Within r²SCAN with spin–orbit coupling, MoNiPt6 (space group C2/m) is found to have a magnetic anisotropy constant of 1.18 MJ/m³, a magnetic anisotropy energy of 0.87 meV per magnetic atom and a spin magnetisation of 0.15 T.
Within r2SCAN meta-GGA, YNiSi2 (space group R-3m) is found to have a resistivity times mean free path along worst axis of 17.1 ×10⁻¹⁶ Ω m².